Computed values

formula, case, theory, remark, ΔE‡ relative to the adsorbed reactants [eV], ETS relative to the separated reactants [eV], reverse energy barrier from the product state before desorption [eV]
"SiO₂(101) (α-cristobalite, 4.9 single silanols/nm²)", "reaction O-SiH2(OH)* + H2O → O-SiH(OH)2* + H2 (co-reactant's ligand exchange; following O-H* + SiH2(NEt2)2 → O-SiH2(NEt2)* + HNEt2 and then O-SiH2(NEt2)* + H2O → O-SiH2(OH)* + HNEt2; the grafted Si is bonded to one O of the surface), slab area 1.63 nm² per cell", RPBE//r2SCAN+rVV10, r2SCAN+rVV10 missed its lab check on barriers; a higher saddle may lie on the way, 1.70, 1.29, 2.12